Computed values

crystal; case; functional; remark; Bader charge of the attacked Ti [e]; Bader charge of the leaving O [e]; Bader charge of the molecule's attacking H [e]; Bader charge of the transferred H [e]
amorphous SrTiO3; reaction Ti-O + H2 → Ti-H + H-O of one molecule with one Ti-O bond, at one 1.79 Å bond picked for a low transition state, with the attacked Ti bonded to 5 O, and the leaving O to 1 Ti and 3 Sr at angles of 108°, 119° and 131° to the bond, in the product; r²SCAN+rVV10; "a learned potential made the glass; other bonds change too; reducing the cations instead may be far more favourable; the attacked bond doesn't fully break"; 2.19; -1.37; -0.58; 0.61